DFT results

We ran scalar-relativistic LDA on the isolated neutral Ta–Hg diatomic system (lowest electronic state found, classical scattering by the repulsive part of the potential, by centre-of-mass energy) (remark: not checked against measurements) and found that its momentum-transfer cross section (at 100 eV) is 5.61 Å², its momentum-transfer cross section (at 300 eV) is 3.71 Å², its momentum-transfer cross section (at 1000 eV) is 2.22 Å² and its momentum-transfer cross section (at 3000 eV) is 1.31 Å².